DFT results

ωB97M-V//ωB97X-D3(BJ) run on reaction HSO2(g) + e⁻ → S(O)H(g) + O⁻(g) (remark: not checked against measurements) finished: Eth (thermochemical, 0 K) = 2.26 eV
r2SCAN-D4//ωB97X-D3(BJ) run on gas-phase negative-ion formation process WH + e⁻ → H + W⁻ (remark: not checked against measurements) finished: Eth (thermochemical, 0 K) = 2.11 eV